First-principles data

cubic SrLa3Mn4O12 (Im-3m, no. 229) by DFT-r2SCAN -> Curie point Tc 481 K, magnetic transition temperature from mean-field theory (MFT) 601 K, Curie–Weiss θ 601 K, bandwidth of spin-wave excitations 133 meV, spin-wave stiffness coefficient 323 meV Å², exchange stiffness parameter 8.3 pJ/m [experimental value: La0.75Sr0.25MnO3 (alloy, R-3c): Curie temperature = 340 K (approximate)]
orthorhombic ScMn2 (Cmcm, no. 63) by DFT-r2SCAN -> Curie point Tc 858 K, magnetic transition temperature from mean-field theory (MFT) 1650 K, Curie–Weiss θ -1180 K
tetragonal ZrNbMn2 (P4/mmm, no. 123) by DFT-r2SCAN -> Curie point Tc 1380 K, magnetic transition temperature from mean-field theory (MFT) 1730 K, Curie–Weiss θ 1730 K, bandwidth of spin-wave excitations 732 meV
tetragonal ZrTi4Fe5 (P4/mmm, no. 123) by DFT-r2SCAN -> Curie point Tc 1200 K, magnetic transition temperature from mean-field theory (MFT) 1490 K, Curie–Weiss θ 1450 K, bandwidth of spin-wave excitations 678 meV